Q: What does LDA give for Ca2NCl (R-3m)?
A: The average electron effective mass is 0.58 m₀.

Q: What does TASK give for CaAgTeF (P4/nmm)?
A: The average electron effective mass is 0.37 m₀.

Task: estimate the LDA result for Si3Ge7 (I-4m2).
Answer: average electron effective mass 0.29 m₀

Q: What does PBEsol give for ordered PbZn3Se2Te1.5S0.5 (Fmm2) (remark: doubtful: two programs disagree under PBEsol)?
A: The average electron effective mass is 0.28 m₀.